1. a-InGaZnO₄ at a low density of 5.53 g/cm³, O atom (neighbours Zn at 1.90 Å (which has 4 O), Zn at 1.96 Å (4 O), Zn at 1.98 Å (4 O), Zn at 2.05 Å (5 O); 2.6 Å from the defect) at interstitial H (charge -1; as H on metal; nearest metals Zn at 1.6 Å, Zn at 1.7 Å, Zn at 2.5 Å, Zn at 2.9 Å and Zn at 3.1 Å): r²SCAN ΔSCF (remark: not checked against measurements; a learned potential made the glass; usually not the lowest form at this charge; includes a lasting rearrangement of the glass; without the cell's charged background, about 0.2 eV higher per unit of positive charge) ΔBE(O 1s) relative to the O mean in the defect-free film -0.48 eV
2. a-SiO₂ with a surface OH coverage of 4.1 per nm², bis(2,4-dimethylpentadienyl)ruthenium adsorbed on a full inhibitor layer of (dimethylamino)trimethylsilane (bound by SiMe3(NMe2) + H* → SiC3H9* + C2H7N; 2.8 per nm²), less one molecule per cell,, 1.45 nm² cell, gas at 10 Pa: transition-state theory on optB88-vdW//r²SCAN+rVV10 (remark: not checked against measurements; one patch of a glass that a learned potential made; the slab has a lower form; with estimated vibrations) log10(θ) at adsorption-desorption equilibrium for the intact molecule, 250 °C, reactions ignored -6.1